* BaSrCa2Se4 (space group P2/m, no. 10), (10-1) surface plane, BaCaSe2 termination above Se, from the bulk band edges: HSE06 hybrid DFT ionization potential 4.8 eV
* K4HgAs2 (space group R-3m, no. 166), (10-14) surface plane, K termination above As, from the bulk band edges: HSE06 hybrid DFT ionization potential 3.0 eV
* monoclinic ZrO2 (space group P21/c, no. 14), (11-1) surface plane, O termination above O and O, from the bulk band edges: HSE06 hybrid DFT ionization potential 7.8 eV
* YCu7O12 (space group Im-3, no. 204), (100) surface plane, YCu3O4 termination above 2 O, from the bulk band edges: HSE06 hybrid DFT ionization potential 6.5 eV